First-principles data

With ωB97M-V//r²SCAN+rVV10, we obtain for the reaction O-HfCl3* + H2Se → O-HfCl2(SeH)* + HCl (co-reactant's ligand exchange; following O-H* + HfCl4 → O-HfCl3* + HCl; the grafted Hf is bonded to one O and one OH of the surface) on α-cristobalite SiO2(101) with 4.9 single silanols per nm² (1.63 nm² cell) (remark: r2SCAN+rVV10 missed its lab check on barriers; a lower path may exist) an activation barrier (from the adsorbed state) of 1.09 eV, a transition-state energy (relative to the separated reactants) of 0.60 eV, a reverse barrier (from the adsorbed products) of 0.25 eV and an overall barrier (largest rise from any state to a later one, desorption included) of 1.11 eV.